BaCo4N2 (Cmmm, no. 65)
functional: r²SCAN
density: 7.63 g/cm^3
E_hull (compound itself excluded from the hull): 199 meV per atom
cohesive energy: 4.45 eV per atom
density of states at the Fermi level: 0.56 per eV per atom

MnGeSb2 (I-42d, no. 122)
functional: r2SCAN+rVV10
density: 5.24 g/cm^3
E_hull (compound itself excluded from the hull): 179 meV per atom
cohesive energy: 3.21 eV per atom

Au4MoO4 (P2/c)
functional: r²SCAN
density: 11.90 g/cm^3
E_hull (compound itself excluded from the hull): 44 meV per atom
cohesive energy: 4.31 eV per atom
density of states at the Fermi level: 0.23 per eV per atom

Na2LiRhH4 (Cmcm, no. 63)
functional: r²SCAN
density: 2.76 g/cm^3
E_hull (compound itself excluded from the hull): 25 meV per atom
cohesive energy: 2.68 eV per atom

YMgAuO3 (P3m1, no. 156)
functional: r²SCAN
density: 6.69 g/cm^3
E_hull (compound itself excluded from the hull): 94 meV per atom
cohesive energy: 5.53 eV per atom

Sr3ScInSb4 (Pmn21)
functional: r²SCAN
density: 4.80 g/cm^3
E_hull (compound itself excluded from the hull): 45 meV per atom
cohesive energy: 3.48 eV per atom

Cd3TeO5 (P21, no. 4)
functional: r2SCAN+rVV10
density: 7.31 g/cm^3
cohesive energy: 3.51 eV per atom

YIn3N4 (R-3m, no. 166)
functional: r²SCAN
density: 7.67 g/cm^3
E_hull (compound itself excluded from the hull): 236 meV per atom
cohesive energy: 4.14 eV per atom

BaSr3Pt5 (Amm2)
functional: r²SCAN
density: 9.90 g/cm^3
E_hull (compound itself excluded from the hull): 40 meV per atom
cohesive energy: 4.86 eV per atom
density of states at the Fermi level: 0.36 per eV per atom

HgTe (Pnnm)
functional: r2SCAN+rVV10
density: 8.23 g/cm^3
cohesive energy: 1.78 eV per atom
experimental value: HgTe (F-43m): cohesive energy 1.64 eV per atom; HgTe (cubic, F-43m): density 8.09 g/cm³

Rb2B4O7 (P-1, no. 2)
functional: r²SCAN
density: 3.25 g/cm^3
E_hull (compound itself excluded from the hull): -15 meV per atom
cohesive energy: 6.11 eV per atom

NbN2 (C2/m, no. 12)
functional: r²SCAN
density: 4.35 g/cm^3
E_hull (compound itself excluded from the hull): 47 meV per atom
cohesive energy: 6.25 eV per atom

Bi2SiS5 (P-1, no. 2)
functional: r2SCAN+rVV10
density: 4.76 g/cm^3
E_hull (compound itself excluded from the hull): 39 meV per atom
cohesive energy: 3.69 eV per atom

MoTcBr7 (P-1, no. 2)
functional: r2SCAN+rVV10
density: 4.92 g/cm^3
E_hull (compound itself excluded from the hull): 4 meV per atom
cohesive energy: 3.21 eV per atom

Cd2Au2S3 (P-6m2, no. 187)
functional: r²SCAN
density: 6.73 g/cm^3
E_hull (compound itself excluded from the hull): 129 meV per atom
cohesive energy: 2.93 eV per atom
density of states at the Fermi level: 0.07 per eV per atom

KAl2SbO6 (C2/m)
functional: r²SCAN
density: 3.93 g/cm^3
E_hull (compound itself excluded from the hull): 17 meV per atom
cohesive energy: 5.29 eV per atom